Calculated properties

formula	system	method	remark	change in adsorption energy from the clean surface (positive if weaker) [eV]
AlH(CH3)_ad on the RhAl(110) facet terminated by both Al and Rh in the presence of 15.8 preadsorbed aluminum atoms per nm²	1.01 nm² surface supercell	RPBE//rev-vdW-DF2	the same calculation in rev-vdW-DF2 missed its lab check on clean surfaces; the surface itself rearranges; an adsorbed state may be short-lived; a bond is so stretched that an adsorbate may be little more than its pieces; the clean surface was searched harder than the layer	1.42